Task: estimate the r²SCAN result for missing O atom with H added, near the boundary of amorphous HfO2 on amorphous InGaZnO4 (1.0 Å into the amorphous InGaZnO4 from interface 1) (remark: one site in one model; one charge is only metastable; the glass itself may hold the carrier; the same calculation in HSE06 missed its lab check).
Answer: E(0/-1) − E_V, with E_V of amorphous InGaZnO4 2.18 eV

Q: What does HISS give for missing O atom with N added, near the boundary of amorphous Al2O3 on amorphous InGaZnO4 (0.6 Å into the amorphous Al2O3 from interface 1) (remark: one site in one model; includes a wider rearrangement of the stack; the same calculation in HSE06 missed its lab check)?
A: The E(+3/+2) − E_V, with E_V of amorphous InGaZnO4 is 1.83 eV, the E(+2/0) − E_V, with E_V of amorphous InGaZnO4 is 2.42 eV and the E(+2/-1) − E_V, with E_V of amorphous InGaZnO4 is 2.34 eV.

Task: estimate the TASK result for the oxygen vacancy with 2 neighboring O replaced by 2 N near the interface between amorphous SiO2 and amorphous InGaZnO4 (model 2) (0.5 Å into the amorphous InGaZnO4 from interface 2) (remark: one site in one model; a metastable level in HSE06; the defect moves or rebonds away from this site; includes a wider rearrangement of the stack; an unsure charge correction; the same calculation in HSE06 missed its lab check).
Answer: E(+4/+3) − E_V, with E_V of amorphous InGaZnO4 1.16 eV and E(+2/+1) − E_V, with E_V of amorphous InGaZnO4 1.21 eV